DFT results

When gaseous InOCl (name: chlorooxoindium) is calculated with B2GP-PLYP-D3(BJ)//ωB97X-D3(BJ) (remark: not checked against measurements), the vertical ionization potential is 9.85 eV, the adiabatic ionisation energy is 9.62 eV, the VEA is 1.00 eV, the adiabatic electron affinity is 1.77 eV and the first VDE of the corresponding monoanion is 3.19 eV. We ran transition-state theory on rev-vdW-DF2//r²SCAN+rVV10 (no better than guessing on published processes) on the initial uptake of HfCl4 after the inhibitor acetylacetone (enol) (100 Pa; a full layer wherever it stays) on bare TiN(100) vs. a-SiO2, σ(OH) = 4.1 nm⁻² (partial pressure of the precursor: 10 Pa) (remark: this method missed its lab check on sticking probabilities; first steps on ideal surfaces, not a film's selectivity; one patch of a glass that a learned potential made; the limits are for a further step that takes 1 s or no time; the slab has a lower form; this approach missed its lab check on selectivity; uptake on TiN(100) is rough) and found that its lower-bound log₁₀ uptake-rate ratio, TiN(100)/SiO2, at 150 °C is -20.6, its lower-bound log₁₀ uptake-rate ratio, TiN(100)/SiO2, at 250 °C is -19.5, its lower-bound log₁₀ uptake-rate ratio, TiN(100)/SiO2, at 350 °C is -18.5, its log10 of the TiN(100)/SiO2 uptake rate ratio, upper limit, at 150 °C is -13.8, its log10 of the TiN(100)/SiO2 uptake rate ratio, upper limit, at 250 °C is -11.7 and its log10 of the TiN(100)/SiO2 uptake rate ratio, upper limit, at 350 °C is -10.0. When gaseous ZnEtI⁺ (doublet, cation of: ethyliodozinc) is calculated with ωB97X-D3(BJ), the zero-point energy correction is 1.711 eV. We ran rev-vdW-DF2 on r²SCAN+rVV10 geometries on one Y atom on free-standing pristine monolayer 1T-HfSe2 (remark: the same calculation in r2SCAN+rVV10 missed its lab check; may not be converged) and found that its E_ads at the most favorable site, referenced to the isolated atom, positive for binding is 4.35 eV and its relative energy of the permeation transition state (reference: isolated atom) is -1.93 eV. When orthorhombic (oIII, Pca2_1) ZrO2 with 3.12% of its oxygen sites left vacant without charge compensation (σ = 0, Zr32O62 simulation cell, monodomain, direction 1 = longest axis, direction 3 = +P defined from the fluorite structure) is calculated with r²SCAN+rVV10, the clamped-ion piezoelectric coefficient e33 is 0.67 C m⁻², the ion-relaxation contribution to e33 is -2.69 C m⁻² and the C33 (clamped-ion) is 403 GPa. When a Zn atom (bonded to 4 O; to 5 O without the defect; 2.14 Å from the defect) at an O vacancy (charge +2; the missing O was bonded to 1 In, 1 Ga and 1 Zn; nearest metals Ga at 2.1 Å, Zn at 2.1 Å, In at 2.5 Å, Ga at 3.0 Å and Zn at 3.4 Å) in non-crystalline InGaZnO4 is calculated with HSE06 on r²SCAN geometries (remark: such values missed their lab check; a learned potential made the glass), the nuclear quadrupole coupling constant C_Q of ⁶⁷Zn is -25.0 MHz. When polar o-ZrO2 with 3.12% of the cations replaced by Ca and 1.56% of the O sites left vacant as compensation (film orientation (111), biaxial strain -2%, alloy model: one Zr31CaO63 SQS, domain state: single, tensor axes: 1 = long axis, 3 = P direction from the fluorite reference) is calculated with LDA (remark: not checked against measurements), the C44 is 84 GPa, the C55 is 88 GPa and the C66 is 122 GPa. We ran PBEsol on rescaled r²SCAN geometries on a free-standing (100) slab, 0.49 nm thick, of PtAl (P213) (thickness 4 atomic layers, two mixed Al/Pt surfaces, each cut 0.92 Å above the underlying Al/Pt layer) (remark: this method missed its lab check on elements' work functions) and found that its work function is 4.81 eV.